Calculated properties

TiNi2Cu in Pmmn by r2SCAN => spin polarisation of the current, negative for the minority spin 0.0 %, lowest plasma frequency of any direction 3.10 eV, highest plasma frequency of any direction 4.83 eV, mean product of resistivity and mean free path 11.8 10⁻¹⁶ Ω m², resistivity times mean free path, along the best axis 9.1 10⁻¹⁶ Ω m², resistivity times mean free path, along the worst axis 21.8 10⁻¹⁶ Ω m²
orthorhombic MoNiSi in Cmcm by r2SCAN => density 8.33 g/cm³, energy above competing phases -59 meV/atom, cohesive energy 5.50 eV/atom, states at Fermi level 0.49 per eV per atom
cubic CaYAu₂ in Fm3̄m, wavelength: 633, thickness: 10 by PBE, for the best-conducting or the mean polarisation => energy of the lowest plasmon for the best-conducting or the mean polarisation 10.41 eV
monoclinic BiSn₃Se₄Br in Cm by r2SCAN+rVV10 => energy of formation -0.5 eV/atom
orthorhombic Be₂Ga₂O₅ in C222₁ by r2SCAN => density-of-states mass of the electrons 0.38 mₑ, electron mass in the lightest direction 0.36 mₑ, electron mass in the heaviest direction 0.41 mₑ, electrons' distance to the next band at their edge 3.04 eV, density-of-states mass of the holes 8.04 mₑ, hole mass in the lightest direction 1.86 mₑ
MgZnSe2 in I-42d by r2SCAN+rVV10 => static permittivity behind the polarons 7.9
hexagonal Ba₅Tl₂In₃Sn in P6̄m2 by r2SCAN => net moment 0.0 μB/atom
trigonal Pd₃P₂S₈ in P3̄m1 by r2SCAN+rVV10 => net moment 0.0 μB/atom
TaB in I41/amd by PBEsol, fully quasi-harmonic => mean linear thermal expansion at 300 K in the full quasi-harmonic approximation by PBEsol 5.1 10⁻⁶/K
rhombohedral LiNbF₆ in R3̄ by r2SCAN+rVV10 => lowest optical vibration at Γ 109 cm⁻¹, highest vibration at Γ, with the longitudinal shift 723 cm⁻¹
orthorhombic Pb₂SnGeTe₄ in Cmmm by r2SCAN+rVV10 => density 7.30 g/cm³, energy above competing phases 46 meV/atom, cohesive energy 3.25 eV/atom
cubic CuAu₂Zn in Fm3̄m, element: Zn by PBEsol, harmonic => lowest optical phonon at Γ (negative if imaginary) by PBEsol 94 cm⁻¹, highest phonon at Γ without the LO shift by PBEsol 167 cm⁻¹, lowest phonon among the waves that double the cell (negative if imaginary) by PBEsol 14 cm⁻¹, most imaginary phonon (negative, or 0 if there is none) by PBEsol -13 cm⁻¹, top of the phonon spectrum by PBEsol 188 cm⁻¹
monoclinic LiGeClF₂ in P2₁/m by HSE06 => calculated band gap 5.6 eV
tetragonal Ba₅Sn₃ in I4/mcm by r2SCAN => density 4.90 g/cm³, energy above competing phases 16 meV/atom, cohesive energy 3.27 eV/atom, states at Fermi level 0.21 per eV per atom
rhombohedral Zr₂AsTe₂ in R3̄m by r2SCAN+rVV10 => density 6.50 g/cm³, energy above competing phases -18 meV/atom, cohesive energy 5.20 eV/atom, states at Fermi level 0.34 per eV per atom
rhombohedral CuGaSbI in R3m by PBE => volume 30 Å³/atom
cubic perovskite BaTiO₃ by HSE06 => calculated least direct gap 3.33 eV, density 6.16 g/cm³, energy above competing phases 12 meV/atom; vs measured: band gap = 3.41 eV (thermal gap from high-temperature equilibrium conductivity (above 600 C), conductivity minimum vs PO2), density = 6.02 g/cm³ (cubic)
TlCrGeS4 in P2/m by r2SCAN => density 4.69 g/cm³, energy above competing phases 50 meV/atom, cohesive energy 3.68 eV/atom
Na2Ba2O3 in I213 by r2SCAN => volume 20 Å³/atom
marcasite-type CuSe₂ by phonons alone in PBEsol, at 300 K => mean free path of electrons at 300 K 5.4 nm
rhombohedral BaSn₂I₆ in R3̄m by HSE06 => calculated least direct gap 2.56 eV
Cs2CdF4 in I4/mmm by DD-r2SCANH with spin-orbit coupling => excess of the least direct gap over the band gap by DD-r2SCANH 0.87 eV
trigonal BeMoSe₂S in P3m1 by HSE06+D3 => energy of formation -0.8 eV/atom
hexagonal YHTe in P6̄m2 by HSE06 => calculated least direct gap 2.23 eV, density 6.22 g/cm³, energy above competing phases -91 meV/atom
Cs2NbSbO6 in P21/m by r2SCAN => density 4.73 g/cm³, energy above competing phases 24 meV/atom, cohesive energy 4.93 eV/atom
monoclinic AgAuCl₄ in C2/c by r2SCAN => density-of-states mass of the electrons 2.02 mₑ, electron mass in the lightest direction 0.96 mₑ, electron mass in the heaviest direction 10.22 mₑ, electrons' distance to the next band at their edge 0.18 eV, density-of-states mass of the holes 6.08 mₑ, hole mass in the lightest direction 2.29 mₑ
CaBi2Br2 in R-3m by rev-vdW-DF2 => net moment 0.0 μB/atom
Na2Li4Br3Cl3 in P1 by r2SCAN, of the electrons alone, at long wavelengths => refractive index 1.559, birefringence 0.019
orthorhombic WCrCo₂B₂ in Pmn2₁, wavelength: 450, thickness: 10 by PBEsol, from the optical spectrum => plasma energy of the free electrons 1.76 eV
MoCoB in Pnma by time-dependent LDA => main peak of electron energy loss by TDDFT 26.7 eV
cubic Na₆MgCH₄I₈ in F4̄3m by HSE06 => calculated least direct gap 4.62 eV
orthorhombic Sr₃NbSb₃O in Pnma by an independent-particle absorption spectrum (r2SCAN+rVV10, shifted to HSE06's gap) => limiting solar efficiency of a film 100 nm thick 25.1 %, birefringence at 589 nm 0.764, refractive index at 589 nm 3.48, calculated height of the onset of absorption above the band gap 0.15 eV